DFT results

Crystal	Symmetry	System	Functional	Remark	Result
ScAg$_{2}$Mg	No. 225	-	PET-OMat-S (machine-learned potential)	without LO-TO splitting	top optical phonon 226 cm⁻¹
Cd$_{5}$Co$_{5}$Sr$_{2}$	No. 187	-	AM05	-	net moment 0.55 μB per atom
InCuLiS$_{3}$	No. 44	at 3 gigapascals	DFT-PBEsol	-	density of states within about 0.2 eV of the Fermi level 0.353 states/eV per atom
alpha-quartz GeO$_{2}$	No. 154	-	LDA+U	-	mean electron mass 0.43 electron masses